Computed values

[one-shot HSE06 on r²SCAN+rVV10 orbitals and geometries] unsupported 5-cation-layer (111) slab cleaved from ferroelectric o-Hf0.5Zr0.5O2 (Pca21), spontaneous polarization along c, Hf/Zr/Hf/Zr plane sequence, top and bottom surfaces each with 2 H2O added per 45 Å² (remark: not checked against measurements; sensitive to the arrangement of H; the k-mesh can miss a band edge): ionisation potential at the positive polar surface = 6.50 eV, IP on the negative side of the polarization = 7.93 eV, electron affinity of the positive polar surface = 1.86 eV, electron affinity χ of the negatively poled surface = 3.29 eV, calculated electronic band gap (counting any surface states) = 4.6 eV
[PBEsol on r²SCAN geometries] hexagonal indium(III) nitride in P63mc, Sn_In at the (0001) I1 stacking fault, in the q = +1 charge state (remark: not checked against measurements): dopant segregation energy at the site closest to the fault plane, taken from the side of the polar fault with the lower dopant energy, negative values meaning segregation is favored = 0.022 eV, dopant segregation energy at the most favorable site near the fault, taken from the side of the polar fault with the lower dopant energy, negative values meaning segregation is favored = 0.003 eV